Formula & Space group & Functional & Volume per atom [Å^3/atom] \\
\hline
NaYP₂S₆ & C2, no. 5 & r2SCAN+rVV10 & 23.6 \\